Computed values

HSE predicts that monoclinic ordered Mg0.5Zn0.5S0.5Se0.5 [Pm] has an E_f of -1.18 eV per atom.
TM gives monoclinic Y5TeSe5(010) [C2/m] (slab thickness = 8.6 Å) a computed band gap Eg of 0.00 eV.
GGA-PBEsol gives a sheet of YFBr2 a VBM depth below vacuum of 7.41 eV.
In experiments on BN (F-43m), the band gap is 6.36 eV (zincblende, 298 K). HSE06@PBE predicts that c-boron nitride has a computed largest eigenvalue gap in the neighborhood of the Fermi level of 5.867 eV and a computed gap between the highest occupied and lowest unoccupied levels of 5.867 eV.
HSE gives Ge_B (site 1 of 4) in rhombohedral Al3B4N6As [R3m] (doped with 6.25% germanium) a N(E) within ~0.4 eV of EF of 0.049 states/eV per atom.
PBEsol+D3(BJ)-ATM gives monoclinic CeBaI4 [C2/c] a N(E) within ~0.4 eV of EF of 1.248 states/eV per atom, a spin polarization P close to the Fermi level of 83.70 % and a maximum local spin moment of 1.215 μ_B.
HSE predicts that monoclinic ordered Mg0.5Zn0.5SiO3(110) [C2/c] (slab thickness = 12.9 Å) has a computed band gap Eg of 5.11 eV.
GGA-PBEsol gives N_O (site 2 of 2) in monoclinic RuLiO3 [C2/m] (doped with 16.7% nitrogen) a N(E) within ~0.4 eV of EF of 0.469 states/eV per atom.
HSE predicts that hexagonal Ga2Pt3Ca [P6/mmm] has an elastic modulus C44 of 64.64 GPa, a Poisson's ratio (Voigt–Reuss–Hill average) of 0.277, a polycrystalline longitudinal sound velocity of 4.577 km/s, a vt (polycrystal) of 2.543 km/s and a Debye temperature ΘD from the average sound velocity of 322.6 K.
DFT-LDA predicts that an atomically thin sheet of monoclinic SnTiHfS6 [Cm] (number of layers: 3) (remark: doubtful) has a VBM depth below vacuum of 6.60 eV.
HSE predicts that hexagonal CrBaS3(10-10) [P6_3/mmc] (slab thickness = 22.8 Å) (remark: doubtful: it includes the strain energy of another functional's geometry) has a γ_surf of 0.22 J/m^2.
HSE predicts that v_V (q = 0) in hexagonal potassium vanadium antimonide (KV3Sb5) [P6/mmm] (supercell of 27 atoms) has a N(E) within ~0.4 eV of EF of 0.393 states/eV per atom.